When orthorhombic intermetallic W2Co5Rh in Amm2 is calculated with r2SCAN, the total magnetic moment per atom is 0.00 μ_B/atom.

When YbAg3Cl6 in P-1 is calculated with HSE06, the computed band-gap energy is 2.19 eV.

When orthorhombic Sc7SbS5 in Cmcm is calculated with r2SCAN, the V/N is 19.1 Å³ per atom.

When monoclinic intermetallic Mg4Co2In5 in P2/m is calculated with r2SCAN, the enthalpy of formation is -0.01 eV/atom.

When CsLaZn2Br8 in R-3 is calculated with r²SCAN+rVV10, the n-type DOS effective mass is 31 m₀, the effective conduction band density of states (300 K) is 4.4e+21 cm^-3, the CB1–CB2 separation is 0.01 eV, the effective mass of holes is 5.9 m₀, the mh* (DOS) is 8.9 m₀ and the NV (300 K) is 6.6e+20 cm^-3.

We ran r2SCAN on hexagonal intermetallic Lu2In in P63/mmc and found that its 5p-projected electron count per In site in the occupied bands is 2.5 and its centre of gravity of the occupied In 5p states with respect to the Fermi energy is -2.16 eV.

We ran r2SCAN on hexagonal Sc4InGeC2 in P-6m2 and found that its ratio of absorption cross-section to particle volume for a small sphere suspended in water at wavelengths of 400 to 700 nm is 20 μm²/μm³ and its ratio of absorption cross-section to particle volume for a small sphere suspended in water at wavelengths of 700 to 1350 nm is 5.4 μm²/μm³.

We ran HSE06 on Li2Ba3UO6 in C2/m and found that its largest magnitude of the magnetisation integrated over one U-centred atomic sphere is 0.88 Bohr magnetons.

We ran r2SCAN on monoclinic intermetallic HfTa8Nb2 in C2/m and found that its mean net atomic charge of Hf from Bader analysis is 0.90 e, its mean net atomic charge of Ta from Bader analysis is -0.14 e and its mean net atomic charge of Nb from Bader analysis is 0.13 e.

When orthorhombic CrCl2F in Immm is calculated with r²SCAN+U+rVV10, the hole effective mass along the b axis is 1.8 m₀, the hole effective mass along [100] is 3.0 m₀ and the hole effective mass along the c axis is 3.8 m₀.

When tetragonal intermetallic CrNi14Al in P4/mmm is calculated with r2SCAN, the mean Bader basin volume V_Bader of Cr is 9.7 Å³, the mean Bader basin volume V_Bader of Ni is 11.3 Å³ and the mean Bader basin volume V_Bader of Al is 4.9 Å³.

When RhPt3Al2 in Pmc21 is calculated with r2SCAN, the ħω_p (intraband, unscreened) is 3.38 eV, the smallest principal value of unscreened ħω_p is 2.92 eV, the energy of the lowest plasmon mode is 21.73 eV, the LSPR quality factor −ε′/ε″ (λ = 633 nm) is 0.12, the total solar absorptance of an opaque surface is 39 % and the luminous transmittance of a 10 nm thick film is 21 %.

When orthorhombic intermetallic La6RhZn5 in Immm is calculated with r2SCAN, the reflectivity (450 nm) is 60 %, the reflectivity (550 nm) is 58 %, the reflectivity (633 nm) is 57 % and the reflectivity (650 nm) is 56 %.

We ran r²SCAN shifted to the HSE06 gap on K4LiCu3F12 in Im-3m and found that its long-wavelength refractive index is 2.58, its ion-clamped dielectric constant is 6.65, its E_onset (direct absorption, α = 1/μm) is 1.14 eV, its computed offset of the absorption onset above the band gap is 0.00 eV, its E_onset (direct absorption, α = 10/μm) is 1.17 eV and its η_max of an ideal 0.5 μm thick solar cell (direct transitions only) is 33.3 %.

When orthorhombic Sr2BiAlSe5 (strontium bismuth aluminum selenide) in Cmc21 is calculated with r²SCAN+rVV10, the mean Bader basin volume V_Bader of Sr is 19.4 Å³, the mean Bader basin volume V_Bader of Bi is 23.6 Å³, the mean Bader basin volume V_Bader of Al is 6.4 Å³ and the mean Bader basin volume V_Bader of Se is 35.3 Å³.

We ran r²SCAN+rVV10 on C8H18N2O4 in C2/m and found that its mean net atomic charge of C from Bader analysis is 0.55 e, its mean net atomic charge of H from Bader analysis is 0.17 e, its mean net atomic charge of O from Bader analysis is -1.28 e and its mean net atomic charge of N from Bader analysis is -1.16 e.